Q: What does DFT-HSE06 give for Mn2Fe5 (space group P-1) (remark: doubtful: it includes the strain energy of another functional's geometry)?
A: The E_form is 0.1 eV per atom.

Task: estimate the PET-MAD-S 1.6+D3(BJ) (machine-learned potential) result for CaFAt (space group P4/nmm).
Answer: E_form -3.0 eV per atom

Task: estimate the r²SCAN+D4 result for In2SeS (space group Pmn21) (remark: doubtful: it relaxed to a cell whose proportions differ from the given one's by over 8%).
Answer: E_form -0.7 eV per atom

Task: estimate the mBEEF result for Ba8Sr6Ir (space group R-3) (remark: doubtful: it includes the strain energy of another functional's geometry).
Answer: E_form -0.1 eV per atom

Task: estimate the mBEEF result for Y3AuZn2 (space group P-3m1) (remark: doubtful: it includes the strain energy of another functional's geometry).
Answer: E_form -0.6 eV per atom

Q: What does MACE-MPA-0 (machine-learned potential) give for Nb5WMn4 (space group P4/mmm)?
A: The E_form is -0.1 eV per atom.

Task: estimate the DFT (LDA) result for Zr4Cu3 (space group I4/mmm) (remark: doubtful: it includes the strain energy of another functional's geometry).
Answer: E_form -0.1 eV per atom

Task: estimate the DFT-r2SCAN result for Mo7WCr (space group Fmm2).
Answer: E_form 0.1 eV per atom